Calculated properties

* GeS₂ in the amorphous state, reaction Ge-S + NH3 → Ge-NH2 + H-S of one molecule with one Ge-S bond, for one representative 2.22 Å Ge–S bond, attacked Ge coordinated by 4 S, leaving S by 2 Ge, Ge–S–Ge angle 100°: r²SCAN+rVV10 (remark: barely checked against measurements; a learned potential made the glass; other bonds change too; probably about 0.2 eV too low, to judge by coupled cluster on molecules; the highest of 2 saddles; includes the molecule's move from another atom, where it may react more easily) E_TS − E(lowest state of the molecule beside the bond) 1.21 eV